DFT results

Fe-Mo-Al compound Fe2MoAl (space group Fm-3m) / DFT-r2SCAN / formation energy -0.1 eV per atom
GeSe3S (space group P1), no spin / r2SCAN+rVV10 / formation energy -0.2 eV per atom